| Formula | System | Functional | Remark | Result |
|---|---|---|---|---|
| hydroxylated monoclinic ZrO2(-111), with 4.5 bridging OH per nm² | F atom (bonded to N; one of 3 alike) of intact adsorbed NF3, coverage 0.75 per nm² | HSE06 ΔSCF on r2SCAN+rVV10 geometries | its lab check passed, but had no case like this; at best metastable, as a reacted form is lower; less sure, as electrons probably drifted into a level that the hole pulls down | F 1s binding energy (referenced to the vacuum level of the adsorbate-free surface, calibrated to one measured line) 693.56 eV |
| ZnO(10-10) (wurtzite), fluorinated, 11.9 F per square nanometre | F atom (in F6W; bonded to W, and to 2 Zn of the surface) of reacted WF6 (split into F5W (on O and Zn) and F (on Zn)), surface coverage 0.75 nm⁻² | HSE06 ΔSCF on r2SCAN+rVV10 geometries | its lab check passed, but had no case like this; the surface is metastable, as it has a lower form; other products may be lower | F 1s binding energy (referenced to the vacuum level of the adsorbate-free surface, calibrated to one measured line) 692.20 eV |
| 4H-SiC with SiO<sub>2</sub> films on its polar faces (model 4) | added F atom (bonded to 1 Si at 1.64 Å; 1.7 Å into the amorphous SiO2 from the interface at the Si face (0001) of 4H-SiC) at a regular C-C bond with added F (charge -1; 0.2 Å into the 4H-SiC from the interface at the Si face (0001) of 4H-SiC) in a stack | HSE06 ΔSCF | atoms' shifts narrowly missed their lab check; one small model of the interface; the passivant doesn't stay bonded at the defect | F 1s XPS peak position in binding energy (4H-SiC VBM at zero, calibrated to one measured peak) 682.66 eV |
| bare AlN(10-10) | F atom (in F4Mo; bonded to Mo, and to Al of the surface; F-Mo 2.24 Å, F-surface Al 1.78 Å) of reacted MoF6 (split into F4Mo (on Al and N) and 2 × F (on Al)), coverage 1.08 per nm² | r2SCAN ΔSCF on r2SCAN+rVV10 geometries | its lab check passed, but had no case like this; other products may be lower | F 1s binding energy (referenced to the vacuum level of the adsorbate-free surface, calibrated to one measured line) 690.39 eV |
| bare cubic TaN(100), distorted | F atom (bonded to Ta of the surface; one of 2 alike) of reacted CF2 (split into C (on N and Ta) and 2 × F (on Ta)), coverage 0.65 per nm² | RPBE ΔSCF on r2SCAN+rVV10 geometries | its lab check passed, but had no case like this; the thin slab distorts; the surface is metastable, as it has a lower form; the slab is probably too thin, so it may be 0.4 eV off; other products may be lower | F 1s binding energy (referenced to the Fermi level, calibrated to one measured line) 684.23 eV |
| OH-terminated m-HfO<sub>2</sub>(001) (7.6 bridging OH nm⁻²) | F atom (in C5HF6O2; bonded to C; one of 6 alike) of reacted hexafluoroacetylacetone (enol) (split into C5HF6O2 (on Hf) and H (on O)), surface coverage 0.95 nm⁻² | HSE06 ΔSCF on r2SCAN+rVV10 geometries | its lab check passed, but had no case like this; other products may be lower | F 1s binding energy (referenced to the vacuum level of the adsorbate-free surface, calibrated to one measured line) 693.31 eV |
| hydroxylated anatase TiO2(001), with 4.7 terminal OH per nm² | F atom (bonded to Xe, and to Ti of the surface) of intact adsorbed XeF2, coverage 0.78 per nm² | HSE06 ΔSCF on r2SCAN+rVV10 geometries | its lab check passed, but had no case like this; the real surface's full reconstruction is left out; at best metastable, as a reacted form is lower; less sure, as electrons probably drifted into a level that the hole pulls down | F 1s binding energy (referenced to the vacuum level of the adsorbate-free surface, calibrated to one measured line) 690.68 eV |
| bare Si0.5Ge0.5(100), with buckled dimers (p(2×2)) | F atom (in F5W; bonded to W; F-W 1.85 Å; one of 3 alike) of reacted WF6 (split into F5W (on Ge and Si) and F (on Si)), coverage 0.82 per nm² | HSE06 ΔSCF on r2SCAN+rVV10 geometries | its lab check passed, but had no case like this; one random arrangement of the alloy; other products may be lower; less sure, as electrons probably drifted into a level that the hole pulls down | F 1s binding energy (referenced to the vacuum level of the adsorbate-free surface, calibrated to one measured line) 690.02 eV |